First-principles data

Compound & Symmetry & measured & Theory & Result \\
\hline
Cs2CdI4 & C2221, No. 20 & - & r2SCAN+rVV10 & D_calc 4.36 g/cm^3; signed distance to the hull of all other phases (positive above) 21 meV/atom; cohesive energy 2.57 eV atom⁻¹ \\
RaBaHf2O6 & P4/mmm, No. 123 & - & r2SCAN & D_calc 9.16 g/cm^3; signed distance to the hull of all other phases (positive above) 0 meV/atom; cohesive energy 6.94 eV atom⁻¹ \\
ScRhB & P-62m, No. 189 & - & PBE & D_calc 6.75 g/cm^3; signed distance to the hull of all other phases (positive above) 103 meV/atom; cohesive energy 6.14 eV atom⁻¹; N(EF) 0.35 per eV per atom \\
Cr2S2Cl & Pnma, No. 62 & - & r2SCAN & D_calc 3.58 g/cm^3; signed distance to the hull of all other phases (positive above) 37 meV/atom; cohesive energy 3.93 eV atom⁻¹; N(EF) 0.49 per eV per atom \\
Pb5Br4F6 & I4/mmm, No. 139 & - & r2SCAN & D_calc 7.58 g/cm^3; signed distance to the hull of all other phases (positive above) 3 meV/atom; cohesive energy 3.64 eV atom⁻¹ \\
BaPbCu2S4 & Ama2, No. 40 & - & r2SCAN & D_calc 5.13 g/cm^3; cohesive energy 3.91 eV atom⁻¹ \\
KSn2IrS6 & P63/mcm, No. 193 & - & r2SCAN & D_calc 3.99 g/cm^3; cohesive energy 4.02 eV atom⁻¹ \\
thortveitite (Sc2Si2O7) & C2/m & density 3.3 g/cm³ (thortveitite) & r2SCAN & D_calc 3.39 g/cm^3; cohesive energy 6.83 eV atom⁻¹ \\
SbPO4 & I41, No. 80 & SbPO4 (P21/m): density 4.45 g/cm³ (X-ray density) & r2SCAN+D4 & D_calc 4.98 g/cm^3; signed distance to the hull of all other phases (positive above) 107 meV/atom \\
VO2 & P21/c & VO2 (monoclinic, P21/c): cohesive energy 5.9241 eV per atom (0 K); VO2 (C4 (rutile type), P42/mnm): density 4.65 g/cm³ & r2SCAN & D_calc 4.72 g/cm^3; signed distance to the hull of all other phases (positive above) 14 meV/atom; cohesive energy 6.07 eV atom⁻¹; N(EF) 0.22 per eV per atom \\
CrO(SO4) & C2/c & - & r2SCAN+U & D_calc 3.50 g/cm^3; N(EF) 0.092 per eV per atom \\
beta-BiAsO4 & - & density 7.64 g/cm³ (tetrarooseveltite, scheelite type, from X-ray cell) & r2SCAN & D_calc 7.60 g/cm^3; signed distance to the hull of all other phases (positive above) -136 meV/atom; cohesive energy 4.18 eV atom⁻¹ \\
Be2GaPTe2 & P3m1 & - & r2SCAN & D_calc 4.75 g/cm^3; signed distance to the hull of all other phases (positive above) 18 meV/atom; cohesive energy 3.53 eV atom⁻¹ \\
Ni(OH)3·H2O & Pc, No. 7 & - & r2SCAN & D_calc 3.25 g/cm^3; signed distance to the hull of all other phases (positive above) 58 meV/atom; cohesive energy 3.77 eV atom⁻¹ \\
CaTi2N2Cl4 & C2/m, No. 12 & - & r2SCAN+rVV10 & D_calc 2.66 g/cm^3; signed distance to the hull of all other phases (positive above) 180 meV/atom; cohesive energy 5.00 eV atom⁻¹ \\
K2AgVCl6 & C2/m & - & r2SCAN+rVV10 & D_calc 2.94 g/cm^3; signed distance to the hull of all other phases (positive above) 21 meV/atom; cohesive energy 3.52 eV atom⁻¹ \\